Lu2Rh3Ge5 (C2/c, No. 15); r²SCAN; net magnetization 0.00 Bohr magnetons per atom
Rb2KVO4 (P21/m, No. 11); r²SCAN; net magnetization 0.00 Bohr magnetons per atom